1. C2_ads → 2 C_ads on CoSi(100) (Co/Si-term.): rev-vdW-DF2 (remark: not checked against measurements; the surface itself rearranges) reaction energy (each species adsorbed separately) 1.18 eV
2. bare GaAs(110) surface, reaction In(CH3)3(g) → In(CH3)2* + CH3* (dissociative adsorption; In(CH3)2 goes to the As atom and CH3 to the Ga atom) at two top atoms that surface each other across a trough (bare Ga and bare As), in-plane supercell area 1.35 nm²: r2SCAN+rVV10 (remark: not checked against measurements) reaction energy (from the separated reactants to the product) -1.51 eV
3. clean anatase TiO2(101) surface, ordered monolayer of the phosphonic acid C10H6F17O3P (R-PO(OH)2 → RPO3H* + H*, R = 1H,1H,2H,2H-perfluorodecyl, H* on a surface anion), 3.45 molecules/nm², 2 per cell: rev-vdW-DF2 (remark: this kind of calculation missed its lab check; such tilts were far too large) mean tilt of the tails from the surface normal 25.5 degrees
4. amorphous InGaZnO4, H atom (neighbours Zn at 1.71 Å (which has 3 O), In at 1.91 Å (4 O); nearest O at 2.50 and 2.57 Å) at an O vacancy holding one H (charge 0; as H on metal; the missing O was bonded to 3 In and 1 Zn; nearest metals In at 2.1 Å, Zn at 2.3 Å, In at 2.5 Å, In at 2.8 Å and Ga at 3.0 Å): DFT (r2SCAN) (remark: a learned potential made the glass; this form is never the stable one in HSE06) net s spin on the atom (in its PAW sphere) 0.001 electrons
5. cubic BN in F-43m, #216, molybdenum at an interstitial site, chemical potentials referenced to the elemental phases: hybrid DFT (HSE06) (remark: a lower state may be missing; a hybrid suits this metal reservoir poorly; not checked against measurements) formation energy with Fermi level at valence band top (charge +3) 12.13 eV, formation energy with Fermi level at valence band top (charge +2) 13.61 eV
6. tetragonal Ta2Si in I4/mcm, #140, nitrogen displaced off-center from the silicon lattice site: DFT (r2SCAN) relaxation volume (192-site supercell) -3.3 Å³, distance from the defect atom to the nearest Ta atom 1.99 Å, displacement of the N defect atom from the center of its site 0.87 Å, Bader charge of the N defect atom -1.57 e
7. sandwich of non-crystalline SiO2 between ruthenium (0001) slabs enriched in oxygen by 1.1 atoms per nm², Si atom (bonded to 3 O at 1.65 to 1.73 Å and 1 Ru at 2.34 Å; 2.1 Å into the amorphous SiO2 from the electrode's outer plane) in a stack: PBEsol ΔSCF on r2SCAN geometries (remark: atoms' shifts narrowly missed their lab check; one small model of the interface; the oxide's binding energies are probably too high) core-level Si 2p binding energy (from the Fermi level, calibrated to one measured line) 101.80 eV
8. gas-phase dissociative ionization e⁻ + GaMe(OAc) → Ga(OAc) + CH3⁺ + 2 e⁻: ωB97M-V//ωB97X-D3(BJ) (remark: not checked against measurements) thermochemical threshold energy at 0 K 10.75 eV
9. amorphous Ga2O3, O atom (bonded to 3 Ga; 3.03 Å from the defect) at an O vacancy holding one H (charge +1; as H on metal; the missing O was bonded to 3 Ga; nearest metals Ga at 1.8 Å, Ga at 2.0 Å, Ga at 2.3 Å, Ga at 3.1 Å and Ga at 3.2 Å): DFT (r2SCAN) (remark: not checked against measurements; a learned potential made the glass; without the cell's charged background, about 0.2 eV higher per unit of positive charge; with the core hole its sign may differ) initial-state O 1s binding-energy shift (relative to its element's mean in the defect-free film) 0.15 eV, initial-state O 1s binding-energy shift (relative to the same atom without the defect) 0.17 eV
10. F on O's site in amorphous In-Zn oxide (In:Zn = 1:2), charge -1, as a fluoride ion, with two electrons trapped near it, with F bonded to Zn at 2.04 Å, In at 2.20 Å: DFT (r2SCAN) (remark: a learned potential made the glass; in a larger cell the conduction band may take its electrons) highest harmonic wavenumber of the defect's atoms, with the host held 300 cm-1, Bader charge of that F -0.81 e
11. 4H-SiC, boron atom occupying a carbon lattice site adjacent to hydrogen at an interstitial site, 4H polytype, charge -1, spin 1/2, on the quasi-cubic site of C, about Cs symmetry, nucleus: Si with 1 H at 1.70 Å, 3 C at 1.87 to 1.89 Å and 1 B at 1.99 Å, 1.7 Å from the atom with the most spin: DD-PBE0 on HSE06 geometries (remark: this charge is never the stable one) net spin on the atom (in its Voronoi cell) 0.052 electrons
12. the gas-phase dissociation B(tBu)Cl2 → B(tBu)Cl + Cl: B2GP-PLYP-D3(BJ)//ωB97X-D3(BJ) (remark: not checked against measurements) bond dissociation energy at 0 K 5.15 eV
13. the reaction RhCl(PF3)* → RhCl* + PF3* on Rh(111) precovered with 6.0 O per nm², 1.01 nm² cell: RPBE//rev-vdW-DF2 (remark: this method puts whole depositions too far uphill) reaction energy (each species adsorbed separately) -0.25 eV
14. dissociative electron attachment to gas-phase HfOF yielding HfO⁻ + F: B2GP-PLYP-D3(BJ)//ωB97X-D3(BJ) (remark: not checked against measurements) thermochemical threshold energy at 0 K 5.32 eV
15. a-SiO2 (4.1 OH/nm²), reaction Mo(CO)6 → Mo(CO)5* + CO at a full inhibitor layer of HCOOH (bound by HCOOH + OH* → CHO2* + H2O; 4.1 per nm²), less one molecule per cell,, in-plane cell area 1.45 nm²: ωB97M-V//r2SCAN+rVV10 (remark: not checked against measurements; one patch of a glass that a learned potential made; the slab has a lower form) transition-state energy (relative to the separated reactants) 0.85 eV, activation barrier (from the adsorbed state) 1.81 eV, shift of the transition-state energy by the inhibitor (inhibited less uninhibited surface, each at its best site) 0.64 eV, reaction energy (from the separated reactants to the adsorbed products) 0.61 eV, reaction energy (from the separated reactants to the separated products) 0.74 eV
16. aqueous oxidation of the Si-B bond of SiH2(OH)-BH3⁻ (a cluster model of boron-doped silicon) by HO2⁻, 3 additional explicit water molecules, 1 M etchant, single-step oxidation: LC-ωPBE-D3(BJ)/SMD//B3LYP-D4 (remark: this method missed its lab check; continuum solvation is poor at so high a charge) Gibbs energy of the reactant complex relative to the separated reactants (25 °C) 20.7 kJ/mol, Gibbs energy of the transition state relative to the separated reactants (Si-O forms, B-O forms, Si-B breaks, O-O breaks and H transfer, 25 °C) 110.7 kJ/mol, Gibbs energy of the product complex relative to the separated reactants (25 °C) -460.3 kJ/mol
17. elementary step RuI2* + * → RuI* + I* on Ru(0001): rev-vdW-DF2 Ru-I distance in the transition state (breaking bond) 3.18 Å, magnitude of the transition state's imaginary frequency (rigid slab) 44 cm-1, net Bader charge on the adsorbate in the transition state -0.28 e, zero-point correction to the forward barrier 0.00 eV
18. Si(111), with one H on each top Si atom, etch step Cl2(g) → Cl (on a further Si) + Cl (on a further Si), with the surface's Si-Si and Si-Si parted (the first reaction of Cl2 near the Ge-Si back bond of (*Si)GeCl3), 1.15 nm² cell: HSE06-D3(BJ)//r2SCAN+rVV10 (remark: r2SCAN+rVV10 missed its lab check on barriers; another bond may react more easily; its electronic state is in doubt) activation barrier (from the adsorbed state) 0.95 eV, transition-state energy (relative to the separated reactants) 0.66 eV, reverse barrier 1.46 eV, overall barrier (largest rise from any state to a later one) 0.95 eV
19. monoclinic HfO2, aluminum atom occupying a hafnium lattice site adjacent to a fluorine atom occupying an oxygen lattice site, charge +1, spin 1/2, on the O site with 3 Hf at a mean 2.08 Å, about C1 symmetry, nucleus: Hf with 7 O at 2.02 to 2.28 Å, 2.12 Å from the atom with the most spin: DD-PBE0 on HSE06 geometries (remark: a lower, rearranged state exists) net spin on the atom (in its Voronoi cell) -0.014 electrons
20. t-Hf0.25Zr0.75O2:Sc (P42/nmc) with 6.25% Sc on the cation sublattice and 1.56% charge-compensating V_O on the O sublattice, σ = 0, single SQS configuration, Zr23Hf7Sc2O63: DFT (LDA) (remark: not checked against measurements) shortest edge of the pseudocubic cell 5.021 Å, middle edge of the pseudocubic cell 5.021 Å, longest edge of the pseudocubic cell 5.086 Å
21. antimony atom replacing sulfur in a free-standing 2H-WS2 monolayer: rev-vdW-DF2 (remark: such values missed their lab check) transition level above valence band (+1/0) -0.23 eV, transition level below conduction band (+1/0) 2.10 eV, transition level relative to the vacuum level (+1/0) -6.16 eV, transition level above valence band (0/-1) 0.70 eV, transition level below conduction band (0/-1) 1.16 eV, transition level relative to the vacuum level (0/-1) -5.22 eV
22. a-Al2O3 (7.2 OH/nm²), reaction FC6H4NH2 → C6H5FN* + H* (by N-H scission), 10 Pa gas pressure, 1.11 nm² cell: transition-state theory on r2SCAN+rVV10 (remark: this method missed its lab check on sticking probabilities; one patch of a glass that a learned potential made; the product can fall back, so it assumes a further step that takes 1 s; the slab has a lower form; with estimated vibrations) log10 of the net rate per site in s⁻¹, ignoring competing reactions (150 °C) -11.1, log10 of the net rate per site in s⁻¹, ignoring competing reactions (250 °C) -10.5, log10 of the net rate per site in s⁻¹, ignoring competing reactions (350 °C) -11.2, log10 of the net rate per site in s⁻¹, ignoring competing reactions (450 °C) -11.7
23. the gas-phase reaction Te(NEtMe)2 → TeH(NEtMe) + MeN=CHMe: ωB97M(2)//PBE0-D3(BJ) (remark: not checked against measurements) reaction enthalpy at 298 K 52.7 kJ/mol
24. (0001) surface of β-Si3N4 bearing 6.0 NH2 and 6.0 NH per square nanometer, band of the N-H stretch of weakly hydrogen-bonded NH bonded to two Si (3 modes per cell) at the reacting site before the step N-H* + Hf(OMe)4 → N-Hf(OMe)3* + MeOH, 1.5 nm² per periodic cell: r2SCAN+rVV10 (remark: such values missed their lab check in r2SCAN+rVV10; rough for a hydrogen-bonded group) anharmonic wavenumber (Morse estimate) 3221 cm-1
25. tetragonal InBi in P4/nmm, #129, r2SCAN-relaxed structure: LAK + Boltzmann transport with a constant mean free path (remark: the same calculation in r2SCAN missed its lab check; without dispersion, so weakly bound layers or chains may lie too far apart; the mean Hall coefficient's sign depends on the scattering that is assumed) ordinary weak-field Hall coefficient at 295 K (negative if electron-like) (field along a) 2.21 ×10⁻¹⁰ m³/C, ordinary weak-field Hall coefficient at 295 K (negative if electron-like) (field along c) 9.80 ×10⁻¹⁰ m³/C, ordinary weak-field Hall coefficient at 295 K (negative if electron-like) (averaged over directions) 4.75 ×10⁻¹⁰ m³/C
26. clean Mo(110), Cl atom (bonded to Si, and to Mo of the surface; one of 2 alike) of intact adsorbed Si(nPr)Cl3, at a coverage of 0.89/nm²: RPBE ΔSCF on r2SCAN+rVV10 geometries (remark: not checked against measurements; at best metastable, as a reacted form is lower) core-level Cl 2p3/2 binding-energy shift (relative to Cl bonded to Si in gaseous Si(nPr)Cl3, after adding the adsorbate-free surface's work function) -1.04 eV
27. amorphous In-Ga oxide (In:Ga = 1:1), O atom (bonded to 3 In and 1 Ga; 3.55 Å from the defect) at interstitial H (charge +1; as a hydroxyl; nearest metals Ga at 2.4 Å, In at 2.7 Å, In at 2.8 Å, Ga at 3.1 Å and Ga at 3.3 Å): DFT (r2SCAN) (remark: not checked against measurements; a learned potential made the glass; without the cell's charged background, about 0.2 eV higher per unit of positive charge; with the core hole its sign may differ) initial-state O 1s binding-energy shift (relative to its element's mean in the defect-free film) 0.56 eV, initial-state O 1s binding-energy shift (relative to the same atom without the defect) -0.04 eV
28. cubic NiAl in Pm-3m, #221, glide by [001] on the (110) slip plane: LDA on r2SCAN geometries (remark: not checked against measurements) unstable stacking fault energy (relaxed only along the normal) 1338 mJ/m²
29. lone platinum adatom on suspended monolayer 1H-MoS2 with one Mo vacancy and its entire first S coordination shell of six atoms also vacant, as adsorbed: r2SCAN+rVV10 Bader charge of Pt -0.91 e, Hirshfeld moment of Pt 0.00 μB, net spin moment 0 μB, shortest Pt-Mo distance 2.90 Å
30. substitutional Ta at the Cu site 1.0 Å below the Al-terminated θ-CuAl2(001) surface: rev-vdW-DF2 (remark: this method missed its lab check on pure metals; reference state: a whole plane shifted sideways, so it may depend on the slab's size) segregation energy (from the like site 3.5 Å deep, negative if this site is favored) -0.74 eV
31. gaseous Pt(CO)2(OH2), name: aquadicarbonylplatinum: ωB97X-D3(BJ) Hirshfeld charge on the Pt atom 0.06 e, Hirshfeld charge on each carbonyl ligand -0.08 e, Hirshfeld charge on the aqua ligand 0.11 e
32. Si-N bond breaking by H2O in the water-solvated Si(OH)3-NHCH3 cluster model of SiCN, model with 3 extra explicit waters, reacting associatively in pure water: LC-ωPBE-D3(BJ)/SMD//B3LYP-D4 (remark: this method missed its lab check; the change with temperature is unreliable; ωB97M-V's Si-N barriers are far below those from measured etch rates) log10 of the Eyring rate per bond in s⁻¹ (80 °C, in pure water) 4.0, log10 of the Eyring rate per bond in s⁻¹ (160 °C, in pure water) 3.9